Computed values

When a (10-11)-oriented surface of hexagonal MgB2 (8.5 Å thick film) is calculated with rMS-RPBEl, the density of states within about 0.2 eV of the Fermi energy is 0.242 states/eV per atom.
We ran AM05 on a ruthenium-for-iron substitution in MnFe2Ni2 [R-3m, No. 166] (1 of 14 replaced) (remark: doubtful: it includes the strain energy of another functional's geometry) and found that its energy of substitution is 0.41 eV.
When a (010)-oriented surface of MnCoGe [Pnma, No. 62] (3.7 Å thick film) is calculated with DFT-r2SCAN, the density of states within about 0.2 eV of the Fermi energy is 0.446 states/eV per atom, the spin polarisation in the vicinity of the Fermi level is -21.38 % and the maximum site-projected spin moment is 3.827 Bohr magnetons.
We ran DFT-PBEsol on CaTl2PbBr6 [R3, No. 146] and found that its single-crystal elastic constant C44 is 7.76 GPa, its maximum phonon frequency at Γ (simulation cell) is 179.7 1/cm, its Poisson's ratio (Voigt–Reuss–Hill average) is 0.385, its polycrystalline longitudinal sound velocity is 2.345 km s⁻¹, its polycrystalline transverse sound velocity is 1.013 km s⁻¹ and its θD^el is 103.5 K.
We ran MACE-MPA-0 (machine-learned potential) on a (101)-oriented surface of Ti4Rh5Al [P4/mmm, No. 123] (5.7 Å thick film) and found that its surface energy per unit area is 2.10 J/m2.
When a silicon-for-tin substitution (5-fold site) in Ba2Pd4AuSn3 [P-4m2, No. 115] (doped with 8.33% silicon) is calculated with DFT-r2SCAN, the density of states within about 0.4 eV of the Fermi energy is 0.496 states/eV per atom.
We ran vdW-DF2 on Mg2Au4CuSn [R-3m, No. 166] (remark: doubtful: it includes the strain energy of another functional's geometry) and found that its E_f is -0.25 eV atom⁻¹.
We ran DFT-PBEsol on a gallium-for-zinc substitution (next to 8 Y and 6 Zn) in Y6RhZn5 [C2/m, No. 12] (1 of 15 replaced) and found that its density of states within about 0.4 eV of the Fermi energy is 0.680 states/eV per atom.
When a neutral copper vacancy defect in Pt9Cu2Ga [P4/mmm, No. 123] (48-atom host supercell) is calculated with DFT-r2SCAN, the density of states within about 0.4 eV of the Fermi energy is 0.769 states/eV per atom.
We ran DFT-r2SCAN on neutral interstitial carbon in Hf6TiC7 [R-3m, No. 166] (42-atom host supercell) and found that its density of states within about 0.4 eV of the Fermi energy is 0.154 states/eV per atom.
We ran DFT-HSE06 on a (100)-oriented surface of LiInS2 [Pna21, No. 33] (3.4 Å thick film) and found that its surface energy per unit area is 0.38 J/m2.
We ran r2SCAN+D3(BJ) on the (100) surface of RbLiBr2 [Immm] (4.3 Å film) and found that its electron affinity is 1.25 eV.
When MoCo3Ni4 [I4/mmm, No. 139] is calculated with DFT-PBEsol, the theoretical bandgap is 0.00 eV.
When a freestanding sheet of CrPS3Te [C2/m, No. 12] (1L) is calculated with DFT (LDA), the E_vac − E_VBM is 5.71 eV.
When a sulfur-for-oxygen substitution in NaBi3O4Br2 [Amm2, No. 38] (1 of 12 replaced) is calculated with DFT-HSE06, the theoretical maximum gap around the Fermi energy is 2.948 eV and the theoretical E_gap (HOMO-LUMO) is 2.948 eV.
When a (101)-oriented surface of Ba5Sr4Mg [P4/mmm, No. 123] (12.9 Å thick film) is calculated with DFT-HSE06, the workfunction is 2.41 eV.